Calculated properties

[GGA-PBEsol] IrCuAl2 in P63mc (remark: without LO-TO splitting): highest optical phonon frequency at Γ = 387 cm-1
[DFT-LDA] Ni3Sn2Bi2 in C2/m, (110) surface, 7.7 Å film: vacuum work function = 4.42 eV
[r²SCAN] BaSrHfSnO6 in P2/m: mass density = 7.359 g/cm3, average nearest-neighbor distance ⟨d_NN⟩ = 2.213 angstrom, a-axis lattice constant = 5.802 angstrom, b = 4.132 angstrom, cell parameter along the c axis = 5.817 angstrom, interaxial angle β in the conventional cell = 90.17 degrees
[GGA-PBE] BaAlSiH in P3m1, No. 156, (11-20) facet, t_film = 10.8 Å (remark: doubtful: it includes the strain energy of another functional's geometry): surface energy per unit area = 0.76 J/m2